r2SCAN on r2SCAN+rVV10 geometries run on bare AlN(10-10), F atom (bonded to W; F-W 1.87 Å) of intact adsorbed WF6, coverage 1.08 per nm² (remark: partly dissociated, with a bond stretched by over 18%; at best metastable, as a reacted form is lower) finished: Bader charge of F (ground state) = -0.57 e
ωB97X-D3(BJ) run on gaseous ICN, name: cyanogen iodide finished: zero-point energy = 0.219 eV
rev-vdW-DF2//r2SCAN+rVV10 run on clean Cu(100) surface after uptake of 23.7 H atoms/nm², reaction 1/2 H2(g) → H(surface), 1.01 nm² surface cell (remark: r2SCAN+rVV10 missed its lab check; a rebuilt layer, which a real surface needn't reach) finished: mean reaction energy (from zero up to this coverage) = 0.05 eV, mean reaction energy (from 15.8 per nm² up to this coverage) = 0.26 eV
r²SCAN run on non-crystalline In-Ga oxide of metal composition In:Ga = 2:1, Ga atom (bonded to 4 O; to 5 O without the defect; 2.11 Å from the defect) at an O vacancy holding two H (charge +2; as one H on metal and a hydroxyl; the missing O was bonded to 3 In and 1 Ga; nearest metals In at 2.1 Å, Ga at 2.1 Å, In at 2.4 Å, In at 2.6 Å and In at 3.3 Å) (remark: not checked against measurements; a learned potential made the glass; without the cell's charged background, about 0.2 eV higher per unit of positive charge; with the core hole its sign may differ) finished: initial-state Ga 1s binding-energy shift (relative to its element's mean in the defect-free film) = 0.38 eV, initial-state Ga 1s binding-energy shift (relative to the same atom without the defect) = 0.45 eV
GGA-PBEsol run on tantalum metal in Im-3m, ledge along [1-10] on the (110)-oriented surface, unreconstructed monatomic step, vicinal (5 5 -2) surface, terrace width 8.2 Å, Ta atom with coordination number 13 (cutoff 3.41 Å) finished: outward displacement from the bulk site (normal to the vicinal surface) = 0.12 Å, mean change in its bond lengths from the bulk = -0.3 %, centre of its occupied d states (relative to the Fermi level) = -1.77 eV
transition-state theory on ωB97M-V//r2SCAN+rVV10 with a CCSD(T) cluster correction run on Si0.5Ge0.5(100)(2×1) with one H per dimer atom, etch step (*Ge)2Ge(OH)2 + H2O(g) + H2O(g) → (*Ge)Ge(OH)3 + *GeH + H2O(g) (H2O breaking the Ge-Ge back bond, with a second H2O as the proton's relay; once the site has reacted with 1 H2O), 1.22 nm² surface cell (remark: r2SCAN+rVV10 missed its lab check on barriers; a lower path may exist; one random arrangement of the alloy) finished: log10 of the rate constant of crossing the barrier in s⁻¹ (from the adsorbed state, 25 °C) = -28.1, log10 of the rate constant of crossing the barrier in s⁻¹ (from the adsorbed state, 250 °C) = -10.9, log10 of the rate constant of crossing the barrier in s⁻¹ (from the adsorbed state, 600 °C) = -1.7
rev-vdW-DF2 run on splitting of chemisorbed SiBr4 into adsorbed SiBr3 and a bromine adatom on Si-terminated NbSi2(10-12) (remark: this method missed its lab check) finished: activation barrier from the adsorbed reactant = 0.27 eV, energy of the transition state relative to the gas-phase reactant = -0.24 eV
r²SCAN run on a-InGaZnO4 (low density, 5.53 g/cc), Ga atom (bonded to 4 O; 2.64 Å from the defect) at interstitial H (charge -1; as H on metal; nearest metals Ga at 1.6 Å, In at 2.5 Å, In at 2.5 Å, Zn at 2.6 Å and Ga at 2.6 Å) (remark: such values missed their lab check; a learned potential made the glass; usually not the lowest form at this charge) finished: quadrupole coupling C_Q of ⁷¹Ga = 19.3 MHz, field-gradient asymmetry η = 0.88